Calculated properties

r²SCAN+rVV10 on rev-vdW-DF2 geometries run on bare GaN(10-10), ordered monolayer of the carboxylic acid C12H24O2 (R-COOH → RCOO* + H*, R = undecyl, H* on a surface anion), 3.04 molecules per nm², 1 per cell (remark: this kind of calculation missed its lab check; such changes were mostly too negative) finished: Φ_coated − Φ_uncoated (step in E_vac at zero band bending) = -1.14 eV
DFT-PBEsol run on diffusion of N within the plane of the Σ3 (112)/[11̄0] symmetric tilt GB of FCC Ir (remark: the same calculation in r2SCAN missed its lab check) finished: relative energy of substitutional N, referenced to the most stable N state there = 0.81 eV, excess energy of N on an interstitial site over the most favorable N configuration there = 0.00 eV